DFT results

r2SCAN run on NaAlO2 in Pna21 finished: highest LO frequency of the IR-active modes = 922 1/cm
PBEsol run on Ni8N in Fm-3m, No. 225 finished: minority-spin electron-phonon coupling constant λ = 0.21, transport EPC parameter in the minority spin channel = 0.22
r²SCAN+rVV10 run on nickel gallium sulfide (NiGa2S4) in P-3m1, No. 164, at 600 K finished: frequency at 50% cumulative lattice thermal conductivity for 100 nm grains = 84 1/cm, frequency at 90% cumulative lattice thermal conductivity for 100 nm grains = 136 1/cm
r2SCAN run on Ti3O3N2 in Cm, at 600 K finished: ω at 50% κph accumulation = 81 1/cm, ω at 90% κph accumulation = 262 1/cm